Simulation summary

According to r2SCAN+SOC, the (100) surface of Sr2Ti2Bi2OF2 [I4/mmm] (8.1 Å film) has an electronic DOS in a window of about ±0.2 eV centered on the Fermi energy of 0.404 states/eV per atom.
According to HISS, an AuIn$_{2}$Pd$_{8}$(110) slab [#12] (7.7 Å slab) has an electronic DOS in a window of about ±0.2 eV centered on the Fermi energy of 0.270 states/eV per atom.
According to LDA, a RhSnZn(110) slab [#216] (10.7 Å slab) (remark: doubtful) has an electronic DOS in a window of about ±0.2 eV centered on the Fermi energy of 0.517 states/eV per atom.
According to HSE06, the (101) surface of Hf4FePt [P4/mcc] (8.3 Å film) has an electronic DOS in a window of about ±0.2 eV centered on the Fermi energy of 0.721 states/eV per atom.
At the HSE06 level, Al$_{3}$La$_{3}$RhSn$_{2}$ [#189] shows an electronic DOS in a window of about ±0.2 eV centered on the Fermi energy of 0.240 states/eV per atom.
According to r2SCAN+SOC, the (010) surface of RuRhPtAl3 [Amm2] (4.2 Å film) has an electronic DOS in a window of about ±0.2 eV centered on the Fermi energy of 0.557 states/eV per atom.
At the BEEF-vdW level, an Ag$_{3}$Pt(010) slab [#12] (5.7 Å slab) shows an electronic DOS in a window of about ±0.2 eV centered on the Fermi energy of 0.270 states/eV per atom.
At the r2SCAN+SOC level, a Ba$_{2}$GePd(11$\bar{2}$0) slab [#160] (4.5 Å slab) shows an electronic DOS in a window of about ±0.2 eV centered on the Fermi energy of 1.228 states/eV per atom.
According to vdW-DF-cx, a Pd$_{4}$Pt$_{5}$(010) slab [#71] (16.5 Å slab) has an electronic DOS in a window of about ±0.2 eV centered on the Fermi energy of 2.065 states/eV per atom.
According to HISS, a Fe$_{3}$Pt(100) slab [#139] (9.1 Å slab) (remark: doubtful: the run may have ended in a false, metastable or unconverged electronic or spin state) has an electronic DOS in a window of about ±0.2 eV centered on the Fermi energy of 0.216 states/eV per atom, a spin polarisation near the Fermi level of -19.35 % and a maximum local spin moment of 3.466 μB.
At the r2SCAN level, a PtTa$_{5}$(010) slab [#65] (20.2 Å slab) shows an electronic DOS in a window of about ±0.2 eV centered on the Fermi energy of 0.892 states/eV per atom.
According to GAM, the (010) surface of ScCoTiSi2 [C2/m] (7.7 Å film) has an electronic DOS in a window of about ±0.2 eV centered on the Fermi energy of 1.012 states/eV per atom.
According to r2SCAN, the (010) surface of Au4Cu5Zn [C2/m] (3.9 Å film) has an electronic DOS in a window of about ±0.2 eV centered on the Fermi energy of 0.358 states/eV per atom.
According to HSE12s, the (010) surface of Ti2Ta4Nb [P-1] (12.2 Å film) has an electronic DOS in a window of about ±0.2 eV centered on the Fermi energy of 1.018 states/eV per atom.
At the r2SCAN+SOC level, a BiCs$_{2}$F$_{6}$(10$\bar{1}$0) slab [#164] (16.8 Å slab) (remark: doubtful: the average over energy may be far from the value at the Fermi level itself, and can even change the other way) shows an electronic DOS in a window of about ±0.2 eV centered on the Fermi energy of 0.565 states/eV per atom.
According to LDA, Ta5Rh4Pt [P4/mmm] has an electronic DOS in a window of about ±0.2 eV centered on the Fermi energy of 0.728 states/eV per atom.
According to HSE06, Hf$_{2}$NZn [#166] has an electronic DOS in a window of about ±0.2 eV centered on the Fermi energy of 0.292 states/eV per atom and a mean Fermi velocity ⟨v$_{F}$⟩ of 5.820 10⁵ m/s.
According to PBEsol, an InMgNi$_{2}$(10$\bar{1}$0) slab [#194] (11.1 Å slab) has an electronic DOS in a window of about ±0.2 eV centered on the Fermi energy of 0.710 states/eV per atom.
According to r2SCAN, an AlPdRhZn(110) slab [#99] (6.4 Å slab) has an electronic DOS in a window of about ±0.2 eV centered on the Fermi energy of 0.358 states/eV per atom.
According to HSEsol, a CoIn$_{2}$(010) slab [#70] (4.7 Å slab) has an electronic DOS in a window of about ±0.2 eV centered on the Fermi energy of 0.331 states/eV per atom, a spin polarisation near the Fermi level of -7.58 % and a maximum local spin moment of 1.815 μB.
At the HSE06 level, the (110) surface of WAgCu [I4mm] (13.5 Å film) shows an electronic DOS in a window of about ±0.2 eV centered on the Fermi energy of 0.483 states/eV per atom.
At the r2SCAN level, a C$_{3}$Ta$_{2}$V$_{2}$(001) slab [#12] (14.9 Å slab) shows an electronic DOS in a window of about ±0.2 eV centered on the Fermi energy of 0.487 states/eV per atom.
At the PBEsol level, a BiCu$_{2}$Sc$_{2}$(101) slab [#127] (8.4 Å slab) shows an electronic DOS in a window of about ±0.2 eV centered on the Fermi energy of 0.687 states/eV per atom.
According to PBEsol, the (100) surface of Rh2AsBi [P21/c] (7.6 Å film) has an electronic DOS in a window of about ±0.2 eV centered on the Fermi energy of 0.689 states/eV per atom.